TiVRh [P2/c], (001) plane strained biaxially by +3%
functional: DFT-PBEsol
calculated VBM–CBM gap: 0.00 eV

SrLa4Mg [P4/mmm]
functional: MACE-MPA-0 (machine-learned potential)
isotropic shear modulus μ (Hill approximation): 18.18 GPa
Young's modulus E in the Hill approximation: 44.57 GPa
elastic stiffness coefficient c11: 53.31 GPa
elastic stiffness coefficient c12: 5.84 GPa
elastic stiffness coefficient c13: 20.93 GPa
elastic stiffness coefficient c33: 42.06 GPa

CuCoRhF6 [P312]
functional: DFT-PBEsol
maximum spin magnetic moment on a single atom: 2.576 μB
median of the optical transition energies: 1.044 eV

Ti2RuNiSb2 [I-42d]
functional: DFT-HSE06
length of lattice vector a: 5.984 Å
unit-cell parameter c: 11.94 Å
calculated density: 7.751 g/cm3
mean distance to the closest neighbouring atom: 2.559 Å

Ti4PtCu3 [Pmm2]
functional: PET-OMat-S (machine-learned potential)
ΔHf: -0.33 eV atom⁻¹

WMoRu2 [P4/mmm]
functional: DFT-PBEsol
ΔHf: 0.06 eV atom⁻¹

K2HfTaO6 [P4/mmm], P4/mmm ordering, 33% unlike pairs
functional: DFT-PBEsol
density of states within about 0.4 eV of the Fermi energy: 0.517 states/eV per atom
E − E(Fm-3m ordering): 20.45 meV per atom

CoPtNi2Ag4 [I4mm]
functional: DFT-r2SCAN
mean atomic volume: 14.6 Å^3/atom